DFT results

| Crystal | Space group | Theory | Result |
|---|---|---|---|
| Ru$_{2}$SnY$_{2}$ | C2/c | DFT-r2SCAN | unscreened free-carrier plasma energy ħω_p 2.09 eV; lowest principal unscreened plasma frequency 1.75 eV; lowest plasmon energy ħω_pl 13.72 eV; solar energy absorption of an opaque layer 44 %; fraction of daylight transmitted by a 10-nm-thick film 20 %; spectral width of the hyperbolic regime 0.00 eV |
| AgPRhSr | P4/nmm | DFT-r2SCAN | unscreened free-carrier plasma energy ħω_p 4.12 eV; lowest principal unscreened plasma frequency 2.25 eV; lowest plasmon energy ħω_pl 11.87 eV; LSPR quality factor −ε′/ε″ (λ = 633 nm) 0.55; solar energy absorption of an opaque layer 44 %; fraction of daylight transmitted by a 10-nm-thick film 45 % |